Simulation summary

The (0001) surface of Li2ZnSi (P63/mmc) (12.2 Å film) was studied in GGA-PBEsol, where its density of electronic states g(E) within roughly 0.2 eV on either side of the Fermi level equals 0.089 states/eV per atom.

Within HSE06, ZrAuIn (P-62m) is found to have a density of electronic states g(E) within roughly 0.2 eV on either side of the Fermi level of 0.320 states/eV per atom.

Within GGA-PBEsol, Ti2TaRu3 (Cmmm) is found to have a density of electronic states g(E) within roughly 0.2 eV on either side of the Fermi level of 0.640 states/eV per atom, a Voigt–Reuss–Hill shear modulus of 105.7 GPa, a Young's modulus E in the Hill approximation of 277.7 GPa, a Hill-averaged Poisson ratio of 0.313, a speed of sound (longitudinal, polycrystalline) of 5.944 km s⁻¹ and a vt (polycrystal) of 3.100 km s⁻¹.

The (100) surface of MoP2 (molybdenum diphosphide) (Cmc21) (t_film = 9.4 Å) was studied in LDA, where its density of electronic states g(E) within roughly 0.2 eV on either side of the Fermi level equals 0.657 states/eV per atom.

The (100) surface of Rh4CoNi5 (C2/m) (t_film = 6.4 Å) was studied in GGA-PBEsol, where its density of electronic states g(E) within roughly 0.2 eV on either side of the Fermi level equals 1.589 states/eV per atom, its near-EF spin polarization equals -36.69 % and its largest local magnetic moment (spin contribution) equals 1.902 μ_B.

Within WC, Sr2Bi3 (Immm) is found to have a density of electronic states g(E) within roughly 0.2 eV on either side of the Fermi level of 0.478 states/eV per atom.

The (100) surface of MgHfZn (P4/nmm) (t_film = 6.4 Å) was studied in BEEF-vdW, where its density of electronic states g(E) within roughly 0.2 eV on either side of the Fermi level equals 0.786 states/eV per atom.

Within HSE06, the (11-20) surface of FeIr2 (P-3m1) (4.0 Å film) is found to have a density of electronic states g(E) within roughly 0.2 eV on either side of the Fermi level of 0.377 states/eV per atom, a near-EF spin polarization of -8.67 % and a largest local magnetic moment (spin contribution) of 3.570 μ_B.